Simulation summary

Compound & Space group & Functional & Remark & E$_{mix}$ (ref. AgBi$_3$O$_6$ and AgP$_3$O$_6$, both P2/m) [meV/atom] \\
\hline
Ag1 Bi2 O6 P1 & #10 & HSE & doubtful: the cell and its end members may not have kept one structure & 456.2 \\